Computed values

Q: What does PBEsol give for NaLi5O6 [Cm]?
A: The longitudinal wave velocity of the polycrystalline aggregate is 6.508 km/s, the transverse acoustic velocity vT in polycrystalline form is 3.466 km/s and the Debye characteristic temperature from elastic data is 545.5 K.